- the gas-phase oxidative addition Ir(acac)(CO)2 + H2 → IrH2(acac)(CO)2, acac: acetylacetonate: PBE0-D3(BJ)//ωB97X-D3(BJ) (remark: the same calculation in ωB97M-V missed its lab check on activation energies) activation enthalpy at 298 K (from separated reactants, singlet path) 96.1 kJ/mol
- reaction W((CH3)3CN)(N(CH3)2)2* → W(N(CH3)2)2* + (CH3)3CN* on Si-terminated tetragonal WSi2(112): RPBE//rev-vdW-DF2 (remark: this method puts whole depositions too far uphill) reaction energy (each species adsorbed separately) -0.07 eV
- α-cristobalite SiO2(101) with 2.4 OSiMe3 and 2.4 OH per nm², surface Si atom (bonded to O and 2 C, and to O of the adsorbate; 1.3 Å below the adsorbate-free surface's top heavy atom) beside reacted MeCHO (turned into C3H7O (with CH3 from the slab, on Si)), coverage 0.61 per nm²: r2SCAN ΔSCF on r2SCAN+rVV10 geometries (remark: its lab check passed, but had no case like this; one of several forms of this termination; other products may be lower) core-level Si 2p3/2 binding energy (from the vacuum level of the adsorbate-free surface, calibrated to one measured line) 106.54 eV, core-level Si 2p3/2 binding-energy shift (relative to the substrate's own line) -1.31 eV, initial-state part of the Si 2p3/2 shift (relative to the substrate's own line) -1.12 eV, final-state (screening) part of the Si 2p3/2 shift (relative to the substrate's own line) -0.19 eV
- cubic diamond (carbon), nearest-neighbor As_C–O_C pair, most favourable atomic arrangement for each defect charge: r2SCAN lowest principal value of the elastic dipole (positive if it expands the crystal) (charge +1, Fermi level at the valence band top) 8.7 eV, middle principal value of the elastic dipole (positive if it expands the crystal) (charge +1, Fermi level at the valence band top) 33.8 eV, highest principal value of the elastic dipole (positive if it expands the crystal) (charge +1, Fermi level at the valence band top) 65.1 eV
- amorphous InGaZnO4 of low density (5.53 g/cm³), Ga atom (bonded to 4 O; 3.76 Å from the defect) at an O vacancy (charge 0; the missing O was bonded to 1 In, 1 Ga and 1 Zn; nearest metals Ga at 1.5 Å, Zn at 1.7 Å, In at 2.1 Å, Ga at 2.8 Å and Ga at 3.3 Å): LAK on r2SCAN geometries (remark: such values missed their lab check; a learned potential made the glass) quadrupole coupling C_Q of ⁷¹Ga 13.7 MHz
- vacancy on an O site in a stack of amorphous Al2O3 with TiN(001) electrodes on both sides, interface #2, 8.7 Å from the electrode's outermost atomic layer, in amorphous Al2O3, CN = 3 (Al), 8.6×10¹³/cm²: r2SCAN (remark: one site in one model) charge state at the electrode's Fermi level 0.00 e, number of Bader electrons that the electrode gains from the defect 0.00, shortest distance across the vacancy, Al-Al 2.90 Å
- amorphous HfO2 with 6.7 OH per nm², reaction O-[C4H12NSi]* + Hf(OtBu)4 → O-Hf(OtBu)3* + [C4H12NSi]OtBu (Hf(OtBu)4 = tetrakis(tert-butoxo)hafnium) at a full inhibitor layer of bis(dimethylamino)dimethylsilane (bound by SiMe2(NMe2)2 + H* → SiC4H12N* + C2H7N; 1.7 per nm²), less one molecule per cell,, 1.19 nm² cell, gas at 10 Pa: transition-state theory on ωB97M-V//r2SCAN+rVV10 (remark: not checked against measurements; crowded by its periodic images; from a constrained structure, not a true saddle; one patch of a glass that a learned potential made; with estimated vibrations) log10 of the rate constant of the reaction from the adsorbed state in s⁻¹ (250 °C) -2.8
- Mo2OsB2 in Pnnm, with b the longest axis and c the shortest: r2SCAN lattice constant a 7.538 Å, lattice constant b 9.604 Å, lattice constant c 3.065 Å
- gas-phase reaction W(NtBu)2(NMe2)2 + HF → W(NtBu)2F(NMe2) + HNMe2: transition-state theory on ωB97M-V//PBE0-D3(BJ) (remark: not checked against measurements; the reactants first form a complex; the barrier from the reactants' complex may be much higher) log10 of the rate per molecule in s⁻¹ under 100 Pa of the co-reactant (200 °C) 4.3, log10 of the rate per molecule in s⁻¹ under 100 Pa of the co-reactant (300 °C) 3.9, log10 of the rate per molecule in s⁻¹ under 100 Pa of the co-reactant (400 °C) 3.6
- perovskite SrTiO3 with 4 Ba for Sr in 8 formula units, one quasi-random cell, stress-free: LDA (remark: not checked against measurements) energy relative to 0.5 perovskite SrTiO3 + 0.5 perovskite BaTiO3 18.9 meV per formula unit
- the aqueous equilibrium [Cu(NH3)(H2O)2]⁺ + NH3 ⇌ [Cu(NH3)2]⁺ + 2 H2O: ωB97M-V/C-PCM//B3LYP-D4 with no outer waters (remark: the same calculation in ωB97M-V/SMD missed its lab check) log10 of the binding constant at 25 °C 7.4
- isolated neutral Mg–Mg diatomic system, lowest state found, referenced to the free atoms: scalar-relativistic PBE0 (remark: not checked against measurements) interaction energy (0.1 Å apart) 10771.2 eV, interaction energy (0.125 Å apart) 7566.6 eV, interaction energy (0.15 Å apart) 5595.9 eV, interaction energy (0.2 Å apart) 3345.4 eV, interaction energy (0.25 Å apart) 2124.8 eV, interaction energy (0.3 Å apart) 1407.8 eV
- amorphous In-Ga-Zn-O (In:Ga:Zn = 5:1:6), In atom (bonded to 5 O; 2.94 Å from the defect) at interstitial H (charge -1; as a hydroxyl; nearest metals In at 2.2 Å, Zn at 2.4 Å, Zn at 2.5 Å, In at 2.5 Å and In at 2.9 Å): LAK on r2SCAN geometries (remark: such values missed their lab check, which had only other elements; a learned potential made the glass; metals trap two of the electrons, and in HSE06 such forms are almost never as stable as charge +1; includes a lasting rearrangement of the glass) quadrupole coupling C_Q of ¹¹⁵In -120 MHz
- gaseous TaHCl, name: chlorohydridotantalum: ωB97M-V//ωB97X-D3(BJ) (remark: a ground state's spin is unsure) Ta 6s share of the extra electron's orbital in the relaxed anion 55 %, Ta 5d share of the extra electron's orbital in the relaxed anion 40 %, root-mean-square radius of the extra electron's orbital in the relaxed anion 2.1 Å
- adatom of Au on free-standing puckered monolayer SnSe: rev-vdW-DF2 (remark: one charge is never the lowest in HSE06 (negative U); such values missed their lab check) transition level above valence band (+1/0) 0.81 eV, transition level below conduction band (+1/0) 0.20 eV, transition level relative to the vacuum level (+1/0) -3.72 eV, transition level above valence band (0/-1) 0.24 eV, transition level below conduction band (0/-1) 0.78 eV, transition level relative to the vacuum level (0/-1) -4.30 eV
- chlorine adatom on iodine-precovered rhodium (111) (6.0 × 10¹⁴ I atoms/cm²), A = 1.01 nm²: rev-vdW-DF2 net Bader charge on the adsorbate -0.48 e, work function change on adsorption 0.19 eV, highest harmonic wavenumber of the adsorbate 252 cm-1